Nd2AuP2O (C2/m) was studied in r2SCAN, where its DOS at the Fermi level equals 0.065 per eV per atom.

Within r2SCAN, TiWAs2 (Imm2) is found to have a formation energy per atom of -0.5 eV per atom.

Pt₃In₅Sn (C2/c, No. 15) was studied in r2SCAN, where its 5d-projected local density of states at the Fermi level per eV per platinum atom equals 0.19, its 5s-projected local density of states at the Fermi level per eV per indium atom equals 0.068, its 5p-projected local density of states at the Fermi level per eV per indium atom equals 0.31, its 5s-projected local density of states at the Fermi level per eV per tin atom equals 0.058 and its 5p-projected local density of states at the Fermi level per eV per tin atom equals 0.34.

Within r2SCAN+rVV10, SrPdSb (I4₁md, No. 109) is found to have a bandwidth of hyperbolic dispersion of 0.12 eV and an average interband dielectric loss factor ε″ over the 800–2500 nm band of 12.

Ag₃SbS₄ (Pmn2₁, No. 31) was studied in GW (G0W0@r2SCAN), where its quasiparticle weight at the valence band maximum equals 0.73 and its quasiparticle weight at the conduction band minimum equals 0.76.

Within r2SCAN+rVV10, RbAg₃HfS₄ (P4̄3m, No. 215) is found to have a me* of 0.35 m0.

NaPd3Ge2 (Imma) was studied in r2SCAN (remark: metallic, and in good metals electrons carry most of the heat), where its bulk/shear modulus ratio equals 2.55, its vl equals 4.52 km s⁻¹, its transverse speed of sound equals 2.29 km s⁻¹, its vm equals 2.57 km s⁻¹, its characteristic Debye temperature Θ equals 294 K and its minimal lattice thermal conductivity (k_min) equals 0.75 W/(m K).

Within r2SCAN, BaPd₄Si₂ (P4₂/mnm, No. 136) is found to have an interband ε2 at 0.5 eV of 53, an interband ε2 at 0.75 eV of 47, an interband ε2 at 1 eV of 25, an interband ε2 at 1.25 eV of 31, an interband ε2 at 1.5 eV of 24 and an interband ε2 at 2 eV of 14.

BaCu3Zn2 (Cmcm) was studied in r2SCAN, where its Zn NQCC (absolute value) equals 6.57 MHz and its frequency of the uppermost Zn NQR line equals 1.82 MHz.

Li₄US₅ (I4/m, No. 87) was studied in r2SCAN, where its avg. Bader charge (Li) equals 0.90 e, its avg. Bader charge (U) equals 2.18 e and its avg. Bader charge (S) equals -1.16 e.

Within r2SCAN, ZrFeGe₃ (Pbcm, No. 57) is found to have an avg. Bader charge (Zr) of 1.51 e, an avg. Bader charge (Fe) of 0.17 e and an avg. Bader charge (Ge) of -0.56 e.

ZnSiF₆ (R3̄, No. 148) was studied in r2SCAN, where its F-site Vzz equals 14.8 ×10²¹ V/m² and its EFG asymmetry parameter η at the F site equals 0.18.

Within r2SCAN+U, Ba₃CoTc₂O₉ (C2/m, No. 12) is found to have a largest local spin moment inside an integration sphere of 2.64 Bohr magnetons.

Within r2SCAN+rVV10 shifted to the HSE06 gap, C12H10CuN12 (P-1) is found to have a n∞ of 1.76, an electronic part of the relative permittivity (εel) of 3.10, an index of refraction at 589 nm of 1.79, a Δn (long-wavelength limit) of 0.308, a birefringence Δn at 589 nm of 0.331 and a constringence of 33.

CePtSi2 (Cmcm) was studied in r2SCAN, where its Ce-projected spin moment magnitude from a calculation with spin-orbit coupling equals 0.84 Bohr magnetons.

CaIrPdSi2 (I-4m2) was studied in r2SCAN, where its optical absorption per unit volume of a small spherical particle in water between 400 and 700 nm equals 25 μm²/μm³ and its optical absorption per unit volume of a small spherical particle in water between 700 and 1350 nm equals 5.4 μm²/μm³.